Simulation summary

formula  symmetry  system  functional  remark  result  lab value
Co1 Nb1 Ta1 Ti1  F-43m  -  GGA-PBEsol  -  calculated energy gap 0.00 eV  -
Mn1 Pt1 Se4  C2/m  -  DFT-LDA  -  formation energy from the elements -0.36 eV atom⁻¹  -
Ba2 O6 Pb1 Sn1  P4/mmm  2/2 superlattice  r²SCAN  -  volume 14.9 A^3/atom  -
Hf2 Ir1 Mn1  Fm-3m  -  SevenNet-0 (machine-learned potential)  -  formation energy from the elements -0.65 eV atom⁻¹  -
zinc-blende ZnSe  F-43m  -  r²SCAN  -  G_VRH 30.80 GPa; Young's modulus (Voigt–Reuss–Hill average) 79.94 GPa; C11 91.27 GPa; C12 53.14 GPa; C44 42.48 GPa; Voigt-Reuss-Hill Poisson ratio ν_VRH 0.298  shear modulus 28.5 GPa (polycrystal), Young's modulus 70.9 GPa, C11 80.96 GPa (cubic, single crystal, 298 K), C12 48.8 GPa (298 K), C44 44.05 GPa (single crystal), Poisson's ratio 0.28 (polycrystal, CVD)
Ru2 Ta1 Ti1  Pmma  1/1 superlattice  r²SCAN  -  ρ_calc 11.63 g/cc; ⟨d_NN⟩ 2.586 Å; unit-cell parameter a 4.418 Å; lattice parameter b 4.409 Å; cell parameter along the c axis 6.320 Å; mean interatomic distance between tantalum and its 14 nearest neighbouring atoms 2.892 Å  -
Cd3Zn3SeSTe4  Pm  1 + 1 superlattice  r²SCAN  -  formation energy from the elements -0.61 eV atom⁻¹  -
Co1 Cr1 Fe1 Ru1  I-4m2  1/1 superlattice  GGA-PBEsol  doubtful  net magnetization 0.10 Bohr magnetons per atom  -